Simulation summary

Within DFT-HSE06, anti-PbCl2-type Cs2Se is found to have a calculated smallest direct band-gap energy Eg,dir of 2.95 eV and a calculated band gap with SOC of 2.89 eV.
Within perturbation theory for the dielectric response (r²SCAN), Ba4Zr3S10 in P2_1/c, no. 14 is found to have a high-frequency dielectric constant ε∞ used in the polaron model of 7.27.